We ran r2SCAN on a (001) film of ordered Mg0.2Cd0.8O (about 9 Å thick, with Hg for the outermost Cd) (remark: doubtful: so small a gap may close between the k-points) and found that its calculated E_g is 0.0 eV.
When silicon incorporated on the germanium sublattice (site 2 of 3) in hexagonal HoCr6Ge6 (P6/mmm) (5.56% Si) is calculated with PBEsol, the unit cell dimension a is 5.026 angstrom, the unit-cell parameter c is 8.206 angstrom, the average bond length at the dopant site (6 nearest neighbors) is 2.488 angstrom and the relative variation of the volume per atom is -0.370 %.